Relaxed structures from a DFT study of these cases:
- a Ge dangling bond (backed by two Si and one Ge) with added O near the interface of SiO2 on relaxed Si0.5Ge0.5(001)
- a Ge dangling bond (backed by two Si and one Ge) near the interface of SiO2 on relaxed Si0.5Ge0.5(001)

They can include metastable forms and reference structures, such as a clean host or a free molecule. Learned potentials proposed many of the starting structures, and made any amorphous part.

A periodic cell (Ge47H3O73Si89, net moment 1 μB), relaxed in HSE06:
212
Lattice="11.1006 0 0 0 11.1006 0 0.0499 0.6202 30.3851" pbc="T T T"
O 10.407 5.572 0.15
O 10.942 0.367 0.345
O 5.37 9.188 0.404
Ge 6.635 1.164 0.523
Ge 1.673 7.327 0.5
O 3.537 10.96 0.454
Si 4.692 4.791 0.721
Si 0.957 1.475 0.796
Si 6.61 6.303 0.755
Si 9.925 10.276 0.826
Si 9.511 4.463 0.925
Si 5.845 8.312 1.709
Si 2.707 0.331 1.82
Ge 5.624 2.935 1.925
Si 2.846 5.749 1.891
Ge 0.103 8.574 1.947
Si 8.223 0.169 2.049
Ge 10.979 3.048 2.108
Si 8.184 5.657 2.342
Ge 4.226 7.2 3.23
Ge 4.114 1.602 3.297
Si 1.453 4.394 3.315
Si 6.97 9.75 3.301
Si 1.53 9.914 3.308
Ge 9.721 7.19 3.364
Ge 9.587 1.586 3.455
Si 6.924 4.173 3.56
Ge 5.524 11.189 4.642
Ge 0.027 0.142 4.695
Si 2.777 3.009 4.715
Ge 0.026 5.728 4.723
Ge 5.499 5.692 4.736
Si 2.855 8.549 4.702
Si 8.358 8.541 4.772
Si 8.32 2.93 4.929
Ge 1.414 1.585 6.096
Si 4.101 4.354 6.144
Ge 1.455 7.143 6.095
Ge 6.981 7.091 6.107
Si 4.153 9.895 6.121
Si 9.717 9.905 6.132
Ge 6.921 1.469 6.155
Si 9.725 4.362 6.158
Si 2.776 0.16 7.481
Ge 0.026 2.991 7.528
Ge 5.536 2.968 7.501
Si 2.756 5.713 7.518
Si 8.336 5.7 7.514
Ge 0.029 8.543 7.509
Ge 5.575 8.535 7.496
Si 8.338 11.223 7.53
Ge 4.114 1.566 8.895
Ge 9.691 1.563 8.9
Si 6.976 4.328 8.886
Si 1.419 4.357 8.919
Ge 4.141 7.123 8.884
Ge 9.688 7.121 8.892
Si 1.437 9.913 8.896
Si 6.978 9.882 8.908
Si 2.784 2.997 10.284
Si 8.33 2.977 10.278
Ge 5.552 5.693 10.266
Ge 11.088 5.702 10.293
Si 2.792 8.545 10.275
Si 8.319 8.524 10.279
Ge 0.026 11.264 10.299
Ge 5.558 11.263 10.274
Si 9.681 9.883 11.634
Ge 1.441 1.611 11.701
Ge 6.951 1.6 11.684
Si 4.143 4.344 11.669
Si 9.679 4.325 11.672
Ge 1.421 7.128 11.658
Ge 6.946 7.119 11.673
Si 4.159 9.899 11.662
Si 2.773 5.693 13.034
Si 8.3 5.68 13.023
Ge 11.08 8.533 13.028
Si 8.324 11.242 12.997
Si 2.844 11.286 13.038
Ge 5.548 3.034 13.107
Ge 11.111 3.025 13.1
Ge 5.52 8.524 13.086
Si 1.421 9.941 14.321
Ge 9.66 1.547 14.392
Ge 9.689 7.026 14.398
Si 7.016 9.866 14.4
Ge 4.189 1.569 14.515
Si 1.455 4.387 14.498
Si 6.932 4.45 14.505
Ge 4.057 7.105 14.475
Ge 0.039 11.262 15.739
Si 8.322 3 15.753
Si 2.612 8.536 15.769
Si 8.371 8.484 15.755
Ge 5.723 11.243 15.847
Si 2.752 2.963 15.887
Ge 0.059 5.771 15.923
Ge 5.519 5.843 15.954
Si 10.176 9.44 16.928
Ge 3.902 10.087 16.947
Si 0.799 7.77 17.096
Si 7.147 1.583 17.165
Si 1.111 1.735 17.162
Ge 9.909 4.072 17.247
Si 4.205 4.29 17.24
Si 7.01 7.263 17.25
O 11.101 2.789 17.707
O 8.347 0.954 18.116
O 7.791 6.085 18.06
O 1.751 0.875 18.439
Si 5.453 2.614 18.376
O 3.322 5.124 18.389
O 6.465 8.33 18.379
H 3.999 9.787 18.434
O 9.803 9.876 18.475
O 4.316 1.462 18.664
O 0.99 7.627 18.742
Si 8.849 5.334 19.023
Si 8.913 11.007 19.205
Si 2.888 1.503 19.414
O 0.918 5.152 19.529
O 2.377 3.003 19.612
Si 2.416 4.585 19.621
O 9.832 6.474 19.637
O 6.011 3.047 19.84
Si 0.327 6.627 19.827
Si 6.609 9.033 19.827
O 7.612 10.29 19.846
O 9.845 0.658 20.311
O 8.056 4.638 20.253
O 5.16 9.561 20.351
Si 6.633 4.135 20.839
O 3.114 0.868 20.865
O 5.572 5.348 20.939
O 7.133 7.943 20.916
O 2.982 5 21.063
O 3.927 7.393 21.124
O 0.66 7.103 21.328
Si 4.205 5.878 21.598
Si 4.358 8.875 21.587
Si 10.418 11.384 21.785
O 3.061 9.695 22.05
O 9.886 9.885 22.023
O 0.92 11.353 22.012
Si 2.521 11.222 22.158
O 6.847 3.424 22.26
Si 6.865 7.929 22.512
O 5.453 8.694 22.787
O 9.804 1.283 22.881
Si 0.535 6.882 22.919
O 6.845 6.418 23.055
O 4.201 5.765 23.209
O 10.988 5.455 23.291
O 8.025 8.645 23.325
Si 9.549 9.097 23.377
O 3.074 0.697 23.566
O 1.964 7.029 23.637
O 10.641 7.956 23.568
Si 6.538 3.015 23.787
O 5.144 2.233 23.918
Si 9.26 1.961 24.233
O 9.741 3.474 24.22
O 7.651 1.955 24.267
Si 3.2 6.305 24.363
Si 10.08 4.989 24.543
Si 7.141 5.887 24.556
Si 4.005 1.401 24.694
O 6.56 4.378 24.678
O 8.738 5.861 24.728
O 9.594 10.026 24.656
O 2.742 5.047 25.243
O 3.931 7.386 25.306
O 3.103 2.469 25.491
O 9.8 1.268 25.591
O 6.496 6.933 25.617
O 4.632 11.483 25.803
O 10.884 5.1 25.929
Si 10.147 10.826 25.898
O 0.647 10.627 26.035
Si 3.153 3.876 26.262
Si 5.168 7.555 26.332
O 5.244 9.115 26.765
O 4.584 4.159 26.952
Si 4.479 10.51 27.105
O 9.459 10.248 27.243
O 2.895 10.259 27.325
Si 1.43 10.888 27.43
O 2.13 3.836 27.483
Si 10.601 5.02 27.507
O 1.37 1.365 27.7
O 4.937 6.674 27.668
O 9.098 5.528 27.843
O 10.793 3.494 28.055
Si 5.137 5.128 28.117
O 0.56 6.017 28.227
Si 1.166 2.842 28.281
O 6.687 4.7 28.274
O 5 11.139 28.525
Si 10.145 9.688 28.594
O 0.607 10.152 28.61
O 10.199 8.091 28.733
Si 7.96 5.384 28.979
Si 0.147 7.04 29.413
O 4.396 4.969 29.545
H 7.408 2.305 29.673
O 7.431 6.781 29.653
O 1.566 2.83 29.836
O 9.323 10.302 29.833
O 8.569 4.436 30.161
Si 5.043 11.26 30.169
H 2.756 8.94 30.355

A periodic cell (Ge47H3O73Si89, charge -1), relaxed in HSE06:
212
Lattice="11.1006 0 0 0 11.1006 0 0.0499 0.6202 30.3851" pbc="T T T"
O 10.411 5.563 0.138
O 10.948 0.363 0.34
O 5.372 9.182 0.408
O 3.54 10.958 0.449
Ge 6.641 1.158 0.527
Ge 1.679 7.319 0.501
Si 4.699 4.787 0.723
Si 0.961 1.472 0.795
Si 6.616 6.3 0.76
Si 9.932 10.272 0.824
Si 9.517 4.457 0.922
Si 5.849 8.306 1.715
Si 2.711 0.326 1.82
Ge 5.628 2.929 1.927
Si 2.853 5.741 1.892
Ge 0.107 8.567 1.946
Si 8.23 0.161 2.051
Ge 10.982 3.042 2.109
Si 8.192 5.649 2.342
Ge 4.232 7.19 3.234
Ge 4.12 1.593 3.299
Si 1.459 4.386 3.317
Si 6.978 9.741 3.304
Si 1.536 9.907 3.307
Ge 9.728 7.181 3.367
Ge 9.594 1.577 3.458
Si 6.932 4.164 3.56
Ge 5.531 11.181 4.646
Ge 0.034 0.132 4.699
Si 2.783 2.999 4.718
Ge 0.034 5.719 4.727
Ge 5.507 5.682 4.74
Si 2.859 8.54 4.702
Si 8.364 8.53 4.776
Si 8.325 2.92 4.931
Ge 1.422 1.574 6.101
Si 4.109 4.342 6.148
Ge 1.462 7.133 6.1
Ge 6.988 7.081 6.112
Si 4.16 9.883 6.12
Si 9.724 9.892 6.137
Ge 6.929 1.459 6.161
Si 9.732 4.35 6.16
Ge 0.031 2.978 7.532
Ge 5.541 2.955 7.51
Si 2.764 5.702 7.524
Si 8.343 5.687 7.517
Ge 0.036 8.53 7.517
Ge 5.579 8.524 7.499
Si 2.784 11.246 7.482
Si 8.346 11.211 7.535
Ge 4.121 1.546 8.902
Ge 9.701 1.549 8.907
Si 1.427 4.341 8.922
Si 6.985 4.315 8.892
Ge 4.148 7.112 8.891
Ge 9.695 7.105 8.898
Si 1.447 9.9 8.902
Si 6.982 9.87 8.911
Si 2.788 2.976 10.289
Si 8.339 2.961 10.284
Ge 5.56 5.68 10.271
Ge 11.098 5.685 10.299
Si 2.802 8.534 10.286
Si 8.321 8.509 10.279
Ge 5.565 11.246 10.286
Ge 0.038 11.252 10.308
Si 9.682 9.871 11.63
Ge 1.453 1.592 11.722
Ge 6.96 1.588 11.693
Si 4.148 4.326 11.664
Si 9.69 4.306 11.679
Ge 1.428 7.112 11.666
Ge 6.952 7.108 11.679
Si 4.167 9.885 11.682
Si 2.782 5.668 13.033
Si 8.309 5.665 13.024
Ge 11.084 8.529 13.021
Si 8.33 11.224 13.003
Ge 5.543 3.015 13.108
Ge 11.117 3.008 13.118
Ge 5.532 8.504 13.102
Si 2.855 11.271 13.069
Si 1.442 9.893 14.333
Ge 9.669 1.522 14.41
Ge 9.703 7.011 14.393
Si 7.022 9.862 14.416
Ge 4.229 1.537 14.547
Si 1.471 4.367 14.514
Si 6.94 4.429 14.498
Ge 4.055 7.079 14.477
Si 8.389 8.473 15.747
Ge 0.08 11.245 15.747
Si 8.312 2.972 15.754
Si 2.683 8.54 15.784
Si 2.764 2.925 15.901
Ge 0.074 5.765 15.925
Ge 5.528 5.823 15.939
Ge 5.668 11.128 15.903
Si 10.198 9.427 16.917
Ge 3.536 10.425 16.928
Si 7.115 1.531 17.129
Si 0.84 7.777 17.065
Si 1.132 1.71 17.197
Ge 9.911 4.057 17.23
Si 4.208 4.28 17.234
Si 7.01 7.258 17.236
O 11.107 2.787 17.695
O 8.335 0.95 18.105
O 7.777 6.076 18.06
H 3.892 9.8 18.302
Si 5.456 2.604 18.362
O 3.33 5.125 18.387
O 6.465 8.326 18.366
O 9.813 9.872 18.464
O 1.671 0.945 18.584
O 4.296 1.497 18.721
O 1.004 7.64 18.724
Si 8.855 5.336 19.008
Si 8.917 11.004 19.18
Si 2.876 1.544 19.479
O 0.912 5.167 19.512
Si 2.417 4.622 19.625
O 9.831 6.493 19.61
O 2.403 3.049 19.712
O 6.068 3.047 19.808
Si 0.325 6.647 19.796
Si 6.603 9.044 19.801
O 7.626 10.282 19.839
O 9.845 0.653 20.301
O 8.075 4.668 20.27
O 5.169 9.597 20.343
Si 6.649 4.137 20.819
O 3.134 0.911 20.931
O 5.563 5.327 20.933
O 7.118 7.953 20.903
O 2.952 5.092 21.067
O 3.978 7.423 21.137
O 0.648 7.116 21.309
Si 4.218 5.901 21.595
Si 4.381 8.915 21.582
Si 10.42 11.383 21.768
O 9.899 9.88 22.017
O 0.918 11.356 22.029
O 3.069 9.707 22.06
O 6.851 3.423 22.247
Si 2.52 11.229 22.182
Si 6.866 7.951 22.497
O 5.474 8.747 22.791
O 9.793 1.276 22.869
Si 0.539 6.881 22.894
O 6.826 6.438 23.043
O 4.213 5.769 23.209
O 10.988 5.455 23.275
O 8.042 8.635 23.317
Si 9.562 9.092 23.367
O 3.059 0.68 23.61
O 1.966 7.022 23.621
O 10.655 7.952 23.568
Si 6.534 3.02 23.77
O 5.142 2.232 23.91
Si 9.258 1.961 24.219
O 9.752 3.47 24.214
O 7.649 1.966 24.266
Si 3.203 6.307 24.351
Si 10.078 4.992 24.523
Si 7.131 5.893 24.534
Si 4.01 1.403 24.701
O 6.549 4.384 24.66
O 8.73 5.856 24.702
O 9.602 10.015 24.653
O 2.744 5.051 25.241
O 3.926 7.388 25.304
O 3.114 2.475 25.502
O 9.796 1.265 25.579
O 6.495 6.932 25.61
O 4.653 11.497 25.816
O 10.875 5.112 25.915
Si 10.151 10.825 25.888
O 0.652 10.634 26.029
Si 3.159 3.885 26.262
Si 5.168 7.557 26.323
O 5.246 9.117 26.758
O 4.59 4.17 26.95
Si 4.488 10.513 27.105
O 9.467 10.25 27.238
O 2.901 10.271 27.318
Si 1.435 10.896 27.422
O 2.137 3.845 27.485
Si 10.602 5.028 27.494
O 1.371 1.373 27.693
O 4.942 6.682 27.665
O 9.099 5.533 27.839
O 10.797 3.502 28.041
Si 5.143 5.137 28.116
O 0.563 6.024 28.214
Si 1.169 2.85 28.276
O 6.691 4.705 28.272
O 5.009 11.131 28.529
Si 10.154 9.691 28.589
O 0.615 10.157 28.603
O 10.208 8.094 28.73
Si 7.965 5.386 28.978
Si 0.154 7.039 29.409
O 4.402 4.974 29.543
H 7.41 2.295 29.672
O 7.437 6.781 29.654
O 1.562 2.832 29.832
O 9.33 10.304 29.826
O 8.574 4.432 30.155
Si 5.049 11.254 30.174
H 2.759 8.931 30.35
